First-principles data

Within DFT (r2SCAN), an iron-for-chromium substitution (FeCr) in CrHfCN (Cm) (1 in 8) (remark: doubtful) is found to have a substitution energy of 1.94 eV. Within DFT (r2SCAN), the (100) surface plane of TiTa2W2Mo4 (C2/m) (6.4 Å film) is found to have a nearest-neighbor distance averaged over all atoms of 2.613 Å, a film thickness measured between the outermost atomic centers of 5.263 Å and a shortest nearest-neighbor distance of 2.510 Å. Within HSEsol, Sr2PdCuAs2 (P-6m2) is found to have a theoretical energy gap of 0.00 eV. A neutral zinc vacancy defect (VZn) (site 1 of 4) in CdZnSeTe (P1) (32-atom cell, from the pure elements) was studied in PBEsol+D3(BJ) (remark: doubtful: it includes the strain energy of another functional's geometry), where its ΔEf equals 2.28 eV. A lead-for-thallium substitution (PbTl) (site 1 of 2) in NaTl2BiI6 (R3) (25% Pb) was studied in DFT-PBEsol, where its total magnetic moment per cell equals 1 μB and its maximum local spin moment equals 0.351 μB. Within vdW-DF3-opt1, MoReS3Se (Pmm2) is found to have a near-Fermi-level density of states (DOS, window half-width ≈ 0.4 eV) of 0.498 states/eV per atom. Within DFT (LDA), the (010) surface of InAlSe2 (C2/c) (12.1 Å film) is found to have an ionisation energy of 5.79 eV. Within HSE06+D3, a sulfur-for-selenium substitution (SSe) in cinnabar-type mercuric selenide (1 in 12) is found to have a theoretical width of the largest electronic gap close to EF of 1.657 eV and a theoretical highest occupied to lowest unoccupied eigenvalue gap of 1.657 eV. Experiment gives undoped HgSe (F-43m) a band gap of 0.0 eV (zero-gap material). A niobium-for-tantalum substitution (NbTa) in LaLu2TaO7 (Cmcm) (1 in 4) was studied in DFT-PBEsol, where its substitution energy equals 0.71 eV. Within rVV10, Ta2NbMoSe8 (P-6m2) is found to have an elastic stiffness constant C33 of 54.66 GPa, an elastic stiffness constant C44 of 7.31 GPa and a Voigt-Reuss-Hill Poisson ratio ν_VRH of 0.294. The (110) surface of Au6Ag2Ge (Cmmm) (13.8 Å film) was studied in TM (remark: doubtful: it includes the strain energy of another functional's geometry), where its specific surface energy equals 1.13 J/m². Within DFT-PBEsol, an arsenic-for-iron substitution (AsFe) (next to 8 Fe) in D03-ordered triiron aluminide (1 in 24) is found to have a lattice parameter a of 5.659 Å, a mean dopant–neighbour distance over the 8 closest atoms of 2.417 Å and a relative change in volume per atom of 0.036 %. A (100)-cut slab of YMnSiN (about 7 Å thick (on the ordered crystal's own axes)) was studied in DFT (LDA), where its work function φ equals 3.78 eV. Cu2ZnIn2Se2S3 (Cm) was studied in MACE-MPA-0 (machine-learned potential), where its bulk modulus B0 equals 60 GPa. calcium orthostannate (Pbam) was studied in HSE12, where its theoretical width of the largest electronic gap close to EF equals 5.006 eV and its theoretical highest occupied to lowest unoccupied eigenvalue gap equals 5.006 eV. Measurements on it find a band gap of 5.05 eV. V8Sn (I4/mmm) was studied in r²SCAN+SOC (remark: doubtful: it includes the strain energy of another functional's geometry), where its ΔEf equals -0.03 eV per atom. A free-standing 2D crystal of VPt2SSe5 (Cm) (1 layer) was studied in r²SCAN+D3(BJ), where its net magnetization equals 0.11 μB/atom. Within SCAN+rVV10, LaPt3Al2 (Cmcm) is found to have a near-Fermi-level density of states (DOS, window half-width ≈ 0.4 eV) of 0.439 states/eV per atom. The (10-10) surface plane of K2AgNiBr6 (R-3) (6.3 Å film) was studied in DFT (r2SCAN), where its net magnetization equals 0.23 μB/atom. Within HISS, the (110) surface plane of La3Cu2Zn (P4/mmm) (5.1 Å film) (remark: doubtful) is found to have a near-Fermi-level density of states (DOS, window half-width ≈ 0.2 eV) of 0.893 states/eV per atom. Within DFT (r2SCAN), NiAgCu2 (I4/mmm) is found to have a lattice parameter a of 3.754 Å, a length of lattice vector c of 7.144 Å, a density of 9.687 g/cm3, a nearest-neighbor distance averaged over all atoms of 2.591 Å and a shortest nearest-neighbor distance of 2.591 Å. Within r²SCAN+rVV10, beta-RbCrCl3 (remark: not the ground state; doubtful: it includes the strain energy of another functional's geometry) is found to have a ΔEf of -1.81 eV per atom. Within DFT-PBEsol, La4CoPd3Ge4N4 (I-42m) is found to have a ΔEf of -0.98 eV per atom. A neutral Ga vacancy (3-fold site) in LaPdGa5 (P4/mmm) (28-atom cell) was studied in DFT-PBEsol, where its near-Fermi-level density of states (DOS, window half-width ≈ 0.4 eV) equals 0.391 states/eV per atom.